DFT results

The (111) surface of HgF2 [Fm-3m] (ending in F over Hg) was studied in r2SCAN meta-GGA, where its γ_surf equals 0.34 J m-2.
Within HSE06 hybrid DFT, the B_Si-P_Si complex in zinc-blende Si0.5Ge0.5 (an ordered alloy) (remark: B_Si–P_Si(0) can rearrange into a lower defect; B_Si(-1) can rearrange into a lower defect; P_Si(+1) can rearrange into a lower defect) is found to have an E_bind (p-type limit, EF = Ev, positive = bound) of 0.31 eV, an E_bind (EF = Ev + Eg/2, positive = bound) of 0.31 eV, an E_bind (n-type limit, EF = Ec, positive = bound) of 0.31 eV and an E_bind (neutral pair from neutral constituents, positive = bound) of 1.40 eV.
F on O's site in CaZrV2O8 [I-4m2] (site 8i at 0.32 0 0.06, in the growth that favours it most) was studied in r2SCAN with HSE06 band edges (remark: further charges may be stable), where its defect formation energy at the valence band maximum (q = +1) equals -2.10 eV and its defect formation energy at the valence band maximum (q = 0) equals 0.92 eV.
Within r2SCAN meta-GGA, the cubic MgO2 (210) surface [No. 205] (terminated by O over Mg, from the bulk band edges) is found to have an ionization potential (IP) of 6.23 eV.